Calculated properties

r2SCAN+rVV10 shifted to the HSE06 gap gives C14H14BrFO (space group P1, No. 1) a refractive index in the long-wavelength limit of 1.77, an electronic part of the relative permittivity (εel) of 3.12, a refractive index n (λ = 589 nm) of 1.81, a Δn (long-wavelength limit) of 0.328, a birefringence at a wavelength of 589 nm of 0.390 and an Abbe coefficient of 21.

r2SCAN shifted to the HSE06 gap predicts that BaKSbO4 (space group I4mm, No. 107) has a refractive index in the long-wavelength limit of 1.86, an electronic part of the relative permittivity (εel) of 3.47, a refractive index n (λ = 589 nm) of 1.90, a Δn (long-wavelength limit) of 0.039, a birefringence at a wavelength of 589 nm of 0.043 and an Abbe coefficient of 35.

r2SCAN shifted to the HSE06 gap predicts that GaNaOS (space group Pmc2_1, No. 26) has a refractive index in the long-wavelength limit of 1.89, an electronic part of the relative permittivity (εel) of 3.57, a refractive index n (λ = 589 nm) of 1.94, a Δn (long-wavelength limit) of 0.180, a birefringence at a wavelength of 589 nm of 0.209 and an Abbe coefficient of 25.

r2SCAN+U shifted to the HSE06 gap gives Mn3O4F2 (space group P-1, No. 2) a refractive index in the long-wavelength limit of 2.34, an electronic part of the relative permittivity (εel) of 5.49, a refractive index n (λ = 589 nm) of 2.56, a Δn (long-wavelength limit) of 0.190, a birefringence at a wavelength of 589 nm of 0.139 and a photon energy at which the direct absorption coefficient reaches 1 μm⁻¹ of 2.55 eV.

r2SCAN shifted to the HSE06 gap predicts that KNaY2F8 (space group Pmmm) has a refractive index in the long-wavelength limit of 1.46, an electronic part of the relative permittivity (εel) of 2.13, a refractive index n (λ = 589 nm) of 1.47, a Δn (long-wavelength limit) of 0.010, a birefringence at a wavelength of 589 nm of 0.010 and an Abbe coefficient of 100.

r2SCAN+rVV10 shifted to the HSE06 gap predicts that K2TcCl6 (space group Fm-3m) has a refractive index in the long-wavelength limit of 1.90, an electronic part of the relative permittivity (εel) of 3.60, a refractive index n (λ = 589 nm) of 1.97, an Abbe coefficient of 16, a photon energy at which the direct absorption coefficient reaches 1 μm⁻¹ of 3.47 eV and a theoretical onset energy in excess of the band gap Eg of 0.44 eV.

r2SCAN+rVV10 shifted to the HSE06 gap predicts that Sr2K3Cl7 (space group I4/mmm, No. 139) has a refractive index in the long-wavelength limit of 1.55, an electronic part of the relative permittivity (εel) of 2.40, a refractive index n (λ = 589 nm) of 1.57, a Δn (long-wavelength limit) of 0.005, a birefringence at a wavelength of 589 nm of 0.005 and an Abbe coefficient of 44.

r2SCAN+rVV10 shifted to the HSE06 gap predicts that PaCsAs2 (space group R-3m, No. 166) has a refractive index in the long-wavelength limit of 3.03, an electronic part of the relative permittivity (εel) of 9.19, a refractive index n (λ = 589 nm) of 5.06, a Δn (long-wavelength limit) of 0.582, a birefringence at a wavelength of 589 nm of 2.374 and a photon energy at which the direct absorption coefficient reaches 1 μm⁻¹ of 1.94 eV.